Computed values

HfLi2N2(10-11) in P-3m1, trigonal, t_film = 5.0 Å | PBE | conduction band minimum below the vacuum level 1.24 eV
Si2GeC in P-4m2, tetragonal | PET-OMAD-S (machine-learned potential) | average volume per atom 15.0 Å^3/atom